First-principles data

With r²SCAN with HSE06 band edges, we obtain for a Fe dopant on a Nb site (Fe_Nb) in ferroelectric lithium niobate (remark: less sure for a partly filled d or f shell; the host's gap is unsure; this method missed its lab check) a trap level Et − Ev (+3/+4) of 1.24 eV, a trap depth Ec − Et (+3/+4) of 3.79 eV, a trap level Et − Ev (0/+3) of 1.26 eV, a trap depth Ec − Et (0/+3) of 3.77 eV, a trap level Et − Ev (−2/0) of 2.21 eV and a trap depth Ec − Et (−2/0) of 2.82 eV.
Calculations on C at the Ga site near the Si3N4-on-GaN polar-face interfaces (distance from interface 1 3.7 Å, within GaN, (0001) Ga-face in contact with Si3N4) with r2SCAN meta-GGA (remark: one site in one model; the same calculation in HSE06 missed its lab check) yield an Et − Ev (+2/+1), GaN of 0.32 eV and an Et − Ev (+1/0), GaN of 2.08 eV.
With RPBE//r²SCAN+rVV10, we obtain for the reaction Cl(g) → Cl(surface) on Cl/ZrN(100) with 9.5 Cl atoms nm⁻² adsorbed on the originally clean surface (0.84 nm² slab cell) (remark: not checked against measurements) an integral reaction energy at this coverage, averaged from zero coverage of -3.46 eV.
With r2SCAN meta-GGA, we obtain for an O atom (neighbours Ga at 1.84 Å (which has 5 O), Ga at 1.86 Å (4 O), Ga at 1.96 Å (3 O); 2.85 Å from the defect) at an O vacancy (charge 0; the missing O was bonded to 3 Ga; nearest metals Ga at 1.5 Å, Ga at 1.9 Å, Ga at 2.2 Å, Ga at 3.1 Å and Zn at 3.4 Å) in a-GaZnO (Ga:Zn = 2:1) (remark: such values missed their lab check; a learned potential made the glass; includes a lasting rearrangement of the glass) a ¹⁷O quadrupolar coupling constant C_Q of 6.10 MHz and an asymmetry parameter of the nuclear quadrupole interaction of 0.15.
With ωB97X-D3(BJ), we obtain for the gas-phase protolysis TiF4 + CH3CH2OH → Ti(CH3CH2O)F3 + HF a r_Ti–O (new bond in product 1) of 1.74 Å, a BO_Mayer(Ti–O) of the new bond in product 1 of 1.09, a Hirshfeld charge of Ti in the first product of 0.76 e, a newly formed H–F bond distance in product 2 of 0.93 Å and a BO_Mayer(H–F) of the new bond in product 2 of 0.97.
With binary-encounter-Bethe (BEB) theory on G0W0 levels//ωB97X-D3(BJ), we obtain for gaseous MoCl3(OMe) (name: trichloro(methoxo)molybdenum) (remark: not checked against measurements) a total electron-impact ionization cross section at 10 eV of 0.170 Å², a total electron-impact ionization cross section at 12 eV of 0.550 Å², a total electron-impact ionization cross section at 15 eV of 2.98 Å², a total electron-impact ionization cross section at 20 eV of 7.63 Å², a total electron-impact ionization cross section at 30 eV of 13.9 Å² and a total electron-impact ionization cross section at 50 eV of 18.9 Å².
With B2GP-PLYP-D3(BJ)//ωB97X-D3(BJ), we obtain for the gas-phase dissociative electron attachment e⁻ + Ge(NH2)(dmamp) → Ge(NH2) + dmamp⁻ (dmamp: 1-dimethylamino-2-methyl-2-propoxo) (remark: not checked against measurements) a thermochemical reaction threshold ΔE(0 K) of 2.30 eV.
With r2SCAN meta-GGA, we obtain for N replacing O, plus added H, near the interface of an amorphous SiO2 layer on amorphous InGaZnO4 (3.0 Å into the a-InGaZnO4 from interface 1) (remark: one site in one model; a metastable level in HSE06; the glass itself may hold the carrier; the passivant doesn't stay bonded at the defect; includes a wider rearrangement of the stack; an unsure charge correction; its depth differs with its charge; the same calculation in HSE06 missed its lab check) a (+3/+2) charge transition level above the a-InGaZnO4 VBM of 0.41 eV.
With r2SCAN meta-GGA, we obtain for a C-on-Si antisite next to an As dopant on a Si site (C_Si–As_Si) in 4H-silicon carbide (4H structure, charge state +1, at the silicon site coordinated by 4 carbon atoms at 1.88 to 1.89 Å) (remark: such values missed their lab check) an initial-state C 1s core-level binding energy shift relative to the pristine crystal for an atom 1.0 Å from the defect center of 2.08 eV, an initial-state C 1s core-level binding energy shift relative to the pristine crystal for an atom 1.5 Å from the defect center of 4.09 eV, an initial-state C 1s core-level binding-energy shift relative to the perfect crystal, averaged over 2 atoms 2.3 Å from the defect center of 1.19 eV, an initial-state C 1s core-level binding-energy shift relative to the perfect crystal, averaged over 2 atoms 2.5 Å from the defect center of 1.17 eV, an initial-state C 1s core-level binding energy shift relative to the pristine crystal for an atom 3.0 Å from the defect center of 1.16 eV and an initial-state C 1s core-level binding energy shift relative to the pristine crystal for an atom 3.3 Å from the defect center of 1.30 eV.
With r²SCAN+rVV10, we obtain for a supported Sb3 cluster on the bare (10-10) facet of ZnO in the wurtzite (B4) structure (lowest-energy geometry found, no chemical reaction with the support) (remark: this method missed its lab check) an energy gain per atom on clustering of isolated adatoms (positive if clustering is favourable) of 0.83 eV, an energy to remove one atom from the cluster as an isolated adatom of 0.92 eV and an Eb = (E_slab + n E_atom − E_cluster/slab)/n of 2.63 eV.
Calculations on an O atom (neighbours Ga at 1.79 Å (which has 4 O), Zn at 1.89 Å (3 O), Zn at 1.97 Å (4 O); 3.08 Å from the defect) at an O vacancy holding one H (charge 0; as H on metal; the missing O was bonded to 4 Zn; nearest metals Zn at 1.9 Å, Zn at 2.0 Å, Zn at 2.1 Å, Zn at 2.4 Å and Zn at 3.6 Å) in a-GaZnO (Ga:Zn = 1:5) with LAK on r²SCAN geometries (remark: a learned potential made the glass; this form is never the stable one in HSE06) yield a s-orbital spin population in the atom's PAW sphere of 0.005 electrons and a p-projected spin density integrated over the atomic PAW sphere of 0.053 electrons.
Calculations on oxygen vacancy near the a-Hf0.5Zr0.5O2/a-SiO2 interface (0.3 Å into the amorphous Hf0.5Zr0.5O2 from interface 1, total charge 0, reaction: the O vacancy + H2 → 2 H on its cations) with r2SCAN meta-GGA (remark: one path at one site in one model; the H2 is bound to the site; the reactants have a lower arrangement; not checked against measurements) yield an IS energy referenced to the separated reactants, neutral site and gas-phase H2 of 0.43 eV.
Calculations on Hf on Al's site next to Zr on Al's site in wurtzite AlN (P63mc) (charge -1, spin 1/2, about Cs symmetry, nucleus: Al with 4 N at 1.88 to 1.90 Å, 5.41 Å from the atom with the most spin, mean of 2 alike) with DD-PBE0 on HSE06 geometries (remark: the isotropic part lacks core polarization) yield an isotropic component of the aluminum-27 hyperfine interaction of 8.01 MHz and a b(²⁷Al) = (A∥ − A_iso)/2 of 0.49 MHz.
Calculations on rhenium atoms randomly occupying aluminum lattice sites in aluminum (Fm-3m) (2.9 defects per 100 lattice sites, static lattice, directionally averaged) with r²SCAN + Kubo-Greenwood on PBEsol geometries yield a residual (zero-temperature) resistivity of 20.3 μΩ·cm and a ρ_res/c (c = defect concentration) of 7.0 μΩ cm per % of sites.
With PBEsol on rescaled r²SCAN geometries, we obtain for Cl at a vacancy trap on the W sublattice of tungsten carbide (P-6m2) (Cl adjacent to 5 W and 5 C, with off-site displacement of host C) (remark: not checked against measurements; the small cell strains the interstitial, raising its energy) an Eb of interstitial Cl to the vacancy (no ZPE, Eb > 0 for attraction) of 6.66 eV and a trapping energy of interstitial chlorine at the vacancy (positive if trapping is favourable, including r2SCAN zero-point energy) of 6.67 eV.
With optB88-vdW//rev-vdW-DF2, we obtain for the surface reaction HCOOH_ads → COOH_ads + H_ads on Ru(0001) with 4.9 × 10¹⁴ cm⁻² of preadsorbed C2H5 (slab cell with a surface area of 1.02 nm²) (remark: not checked against measurements; the layer has a lower arrangement that the search missed; the search may have missed a lower arrangement of the layer) a reaction energy relative to isolated adsorbed species, without coadsorbate interactions of -0.70 eV.
With r2SCAN meta-GGA, we obtain for interstitial C next to interstitial C in C (Fd-3m) (charge 0, C1 symmetry, local vibrational mode: the 2nd highest of 5 found about its light atoms) (remark: the defect has a further local mode, which wasn't calculated) an ω_harm of 1866 cm^-1 and a harmonic vibrational frequency with carbon-13 substituted for both of the defect's carbon-12 atoms of 1831 cm^-1.
With harmonic transition-state theory on optB88-vdW//rev-vdW-DF2, we obtain for the reaction CH3NC(CH2)N* → CH2CN* + CH3N* on Al-terminated NiAl(100) (remark: the same calculation in rev-vdW-DF2 missed its lab check on barriers) a log10 of the forward rate coefficient in s⁻¹ at 200 °C of 1.9, a log10 of the forward rate coefficient in s⁻¹ at 300 °C of 3.9, a log10 of the forward rate coefficient in s⁻¹ at 400 °C of 5.4 and a log10 of the site-normalized backward rate constant in s⁻¹ at unit coverages, 300 °C of 4.0.
Calculations on a free-standing (001) film of 6 cation layers cut from tetragonal (P42/nmc) HfO2 (indexed on a 3.6 × 3.6 × 5.2 Å cell, with 1 NH3 taken up on each face per 25 Å² cell) with LDA on r²SCAN+rVV10 geometries (remark: not checked against measurements; the film left that phase as it relaxed, and what it became depends on the search; the bare film is only metastable) yield a [E(slab + n NH3) − E(bare slab) − n E(NH3)]/n of -2.095 eV.
With HSE06 hybrid DFT, we obtain for an O vacancy defect next to a C dopant on an O site (Vac_O–C_O) in θ-alumina (C2/m) (at the lowest point of the migration energy curve) (remark: a rival form or path lies close; not checked against measurements) a relaxation volume in charge state -2 with the Fermi level at the valence band maximum of 8.7 Å3 and a charge-state -2 relaxation volume, Fermi level pinned to the conduction band edge of -5.8 Å3.
Calculations on the reaction O-H* + GaCl3 → O-GaCl2* + HCl (first ligand exchange) on α-cristobalite SiO2(101) surface with 4.9 single silanol groups/nm² (A_cell = 1.63 nm²) with HSE06-D3(BJ)//r²SCAN+rVV10 with a CCSD(T) cluster correction (remark: r2SCAN+rVV10 missed its lab check on barriers) yield a ΔE‡ relative to the adsorbed reactants of 0.92 eV, a saddle-point energy relative to the reactant asymptote of -0.41 eV and a back-reaction barrier from the surface-bound products of 0.60 eV.
With LDA on r²SCAN+rVV10 geometries, we obtain for substitutional nitrogen at the O site in the 180° polarization domain wall lying on (010) in Pca2_1 HfO2 (with the tetragonal pattern kept and the polar layers in register, at -2% biaxial strain across the polar axis, charge -1, defect at (0.25, 0.75, 0.25) of the non-polar parent's cell, 3-fold O site, one defect per 52 Å² of wall) (remark: not checked against measurements; uncorrected for its images' field, which can attract the wall) a magnitude of the defect energy difference between the two domains of 0.004 eV.
With r²SCAN+rVV10, we obtain for polar orthorhombic (Pca21) Hf0.75Zr0.25O2 with Ga on 12.5% of the cation sites and compensating vacancies on 3.12% of the O sites (stress-free, one quasi-random Hf21Zr7Ga4O62 cell) a volume/cation of 33.15 Å3 and an average polar anion displacement relative to the fluorite structure of 0.194 Å.
Calculations on atomic N on the stepped Mo(321) surface (the most weakly bound atom of an adsorbed layer of 10.8 N atoms/nm² (6 per cell), with the others left on the surface, most stable site) with rev-vdW-DF2 yield a largest N-induced displacement of a host atom (all N atoms in the cell combined) of 1.09 Å and an energy cost of the host-lattice distortion caused by all N atoms in the cell together of 4.87 eV.
With r2SCAN meta-GGA, we obtain for the Si_Cu-C_i pair in copper dialuminide (I4/mcm) (theta phase, supercell of 96 atoms when defect-free) a pair separation r(Si–C) for the most stable structure identified of 3.22 Å.
With LAK with a full core hole on r²SCAN geometries, we obtain for an O atom (neighbours Ga at 1.93 Å (which has 3 O), Zn at 1.96 Å (4 O), In at 2.13 Å (5 O), Zn at 2.25 Å (5 O); 3.06 Å from the defect) at an O vacancy (charge 0; the missing O was bonded to 2 Ga and 1 Zn; nearest metals Ga at 1.5 Å, Ga at 1.7 Å, Zn at 2.0 Å, Zn at 3.5 Å and Ga at 3.6 Å) in amorphous indium gallium zinc oxide with an atomic ratio of In:Ga:Zn = 1:1:2 (broadening of 1 eV, energy axis shifted so the ZnO peak matches experiment) (remark: such values missed their lab check; a learned potential made the glass) an O K-edge absorption threshold (taken at a cross-section of 0.25 Mb) of 531.53 eV, a center of gravity of the O K-edge absorption from 528 to 548 eV of 538.63 eV, an oxygen K-edge absorption peak energy (1st of 3 peaks) of 534.0 eV, an energy position of oxygen K-edge XANES peak 2 of 3 of 538.7 eV and an E_peak (O K-edge absorption, peak 3 of 3) of 543.3 eV.
Calculations on the surface reaction Ir(CH2CHCH2)(CO)3_ads → Ir(CH2CHCH)(CO)3_ads + H_ads on single-crystal Ir(111) with RPBE//rev-vdW-DF2 (remark: a bond is so stretched that an adsorbate may be little more than its pieces; a ligand is bound by another atom than usual; the barrier may be far too high, as the path may not begin at the reactant's lowest pose; it probably has a faster way to split) yield a forward barrier Ea,fwd, referenced to the adsorbed reactant of 0.83 eV.
With r²SCAN + T-matrix and Boltzmann transport, we obtain for a Ba dopant on an In site (Ba_In) in bixbyite indium oxide (Ia-3) (indium site of S6 point symmetry, charge q = -1, scattering from mobile carriers omitted) (remark: this method missed its lab check on dopants that give free carriers; the defect's scattering is probably a little low) a defect concentration at which κ_latt(300 K) is 10% below its defect-free value of 2.5e+19 cm⁻³ and a defect concentration at which κ_latt(300 K) is 50% below its defect-free value of 5.1e+20 cm⁻³.
With HSE06 on r²SCAN geometries, we obtain for an O atom (bonded to 1 In, 1 Ga and 1 Zn at 1.85 to 2.17 Å) in amorphous indium gallium zinc oxide with an atomic ratio of In:Ga:Zn = 3:2:1 (pristine structure from quench run 6) (remark: such values missed their lab check; a learned potential made the glass) a ¹⁷O quadrupolar coupling constant C_Q of 5.03 MHz.
With PBE0-D3(BJ)//ωB97X-D3(BJ), we obtain for the reactant complex of the gas-phase ligand exchange BBr2CH3 + Al(CH3)3 → BBr(CH3)2 + Al(CH3)2Br (singlet) (remark: not checked against measurements) a ΔH_298 with respect to the isolated reactants of -44.4 kJ/mol.
With DD-RSH-CAM, we obtain for a W dopant on a Ge site (W_Ge) in rutile germanium dioxide (remark: a further charge may be stable) a most positive stable charge of 2 e and a lowest stable charge state q of 0.00 e.
Calculations on interstitial H near the interface of SiO2 on Si(111) (0.1 Å into the amorphous SiO2 from interface 1, bonded to 2 Si at charge +1, bonded to 1 Si at charge -1) with HISS (remark: one site in one model; its rebonding leaves an atom further out short of a bond; the same calculation in HSE06 missed its lab check) yield a defect effective U parameter centered on charge state 0 of -0.08 eV.